Within r2SCAN+rVV10, the band of the Si-Ge stretch of GeH3 bonded to Si (mixed with the motion of the slab's own bonds; one mode per cell) at the reacting site after the step GeH4(g) → GeH3* + H* (at the two atoms of one dimer (bare Si and bare Si)) on clean Si0.75Ge0.25(001)-2×1 (cell area 2.4 nm²) (remark: the product may have lower forms) is found to have a mean length of the bonds involved in the stretch of 2.373 Å, a Cartesian interatomic force constant along the bond of 8.6 eV/Å² and a relative contribution of the named vibration to the band of 48 %.

The band of the O-H stretch of hydrogen-bonded OH bonded to two Hf (2 modes per cell) at the reacting site before the step O-H* + WF6 → O-WF5* + HF on (-111) facet of monoclinic HfO2 hydroxylated to 2.3 terminal and 2.3 bridging OH sites per nm² (cell area 1.3 nm²) was studied in DFT (PBEsol), where its mean length of the bonds involved in the stretch equals 1.030 Å.

Within r2SCAN+rVV10, the band of the O-H stretch of hydrogen-bonded OH bonded to Ta (one mode per cell) on amorphous Ta2O5 with 4.7 OH/nm² (cell area 1.3 nm²) (remark: one small patch, and a learned potential made the glass) is found to have a mean length of the bonds involved in the stretch of 0.979 Å, a Cartesian interatomic force constant along the bond of 41.9 eV/Å² and a H-bond contact distance between H and O of 1.94 Å.

The band of the antisymmetric C-H stretch of CH3 bonded to N (the higher in wavenumber of 2 such; 4 modes per cell) at the reacting site after the step O-H* + SiMe2(NMe2)2 → O-SiMe(NMe2)2* + CH4 on amorphous SiO2 with 4.1 OH per nm² (1.5 nm² cell) was studied in rev-vdW-DF2 (remark: one small patch, and a learned potential made the glass; the product may have lower forms), where its mean length of the bonds involved in the stretch equals 1.101 Å.

The band of the symmetric N-H stretch of weakly hydrogen-bonded NH2 bonded to Si (4 modes per cell) at the reacting site after the step N-H* + MoF6 → N-MoF5* + HF on β-Si3N4(0001) with 6.0 NH2 and 6.0 NH per nm² (1.5 nm² cell) was studied in DFT (PBEsol) (remark: the product may have lower forms), where its mean length of the bonds involved in the stretch equals 1.023 Å.

Within rev-vdW-DF2, the band of the antisymmetric C-H stretch of CH3 bonded to C (6 modes per cell) at the reacting site after the step AsH2C(CH3)3(g) → AsHC(CH3)3* + H* (at two bonded surface atoms (bare Al and bare As)) on clean AlAs(110) (cell area 1.4 nm²) (remark: the product may have lower forms) is found to have a mean length of the bonds involved in the stretch of 1.104 Å.

Within rev-vdW-DF2, the band of the O-H stretch of hydrogen-bonded OH bonded to two Al (one mode per cell) at the reacting site after the step O-H* + SiMe2(NMe2)2 → O-SiMe2(NMe2)* + HNMe2 on (0001)-oriented α-Al2O3 with a hydroxylated surface (15.3 bridging OH sites/nm²) (cell area 1.4 nm²) (remark: the product may have lower forms) is found to have a mean length of the bonds involved in the stretch of 1.003 Å.

The band of the Si-C stretch of CH3 bonded to Si (mixed with the wag of SiH2 bonded to C and Ge; one mode per cell) at the reacting site after the step SiH3CH3(g) → SiH2CH3* + H* (at neighbouring atoms of two dimers in one row (bare Si and bare Ge)) on clean (2 × 1) Si(001) surface (cell area 2.4 nm²) was studied in rev-vdW-DF2 (remark: the product may have lower forms), where its mean length of the bonds involved in the stretch equals 1.883 Å.

Within DFT (PBEsol), the band of the symmetric Hf-Cl stretch of Cl bonded to Hf (one mode per cell) at the reacting site after the step Ge-H* + HfCl4 → Ge-HfCl3* + HCl on H-terminated Ge(111) (one H per surface Ge atom) (cell area 1.2 nm²) (remark: the product may have lower forms) is found to have a mean length of the bonds involved in the stretch of 2.294 Å.

Within r2SCAN+rVV10, the band of the N-H stretch of hydrogen-bonded NH2 bonded to Al (one mode per cell) at the reacting site after the step N-H* + SiMe3(NMe2) → N-SiMe3* + HNMe2 on AlN(10-10), with one NH2 on each top Al and one H on each top N (0.9 nm² cell) (remark: the product may have lower forms) is found to have a mean length of the bonds involved in the stretch of 1.017 Å, a Cartesian interatomic force constant along the bond of 39.6 eV/Å² and a H-bond contact distance between H and N of 2.18 Å.

The band of the O-H stretch of weakly hydrogen-bonded OH bonded to three La (one mode per cell) on hydroxylated hexagonal La2O3(0001), with 10.0 OH per nm² (1.2 nm² cell) was studied in r2SCAN+rVV10 (remark: one of several forms of this termination), where its mean length of the bonds involved in the stretch equals 0.966 Å, its Cartesian interatomic force constant along the bond equals 47.6 eV/Å² and its H-bond contact distance between H and O equals 2.23 Å.